Calculated properties

Within BEEF-vdW, the (0001) surface of Ag4CuS2 in R-3m (14.2 Å film) is found to have a work function of 4.81 eV.
The (001) surface of La2AsSe in I41/amd (6.1 Å film) was studied in MS1 (remark: doubtful), where its work function equals 2.60 eV.